DFT results

[HSE06] CuTeBiSe in R3m (remark: doubtful: two programs disagree under PBEsol): theoretical band gap = 1.14 eV
[HSE06] Ta4Ru3 in P6/mmm: theoretical band gap = 0.00 eV
[r²SCAN+rVV10] AcLaTl2Te3Se in P1: theoretical band gap = 1.60 eV
[GW (G₀W₀@r²SCAN)] BeCdSeTe in P3m1: theoretical band gap = 2.51 eV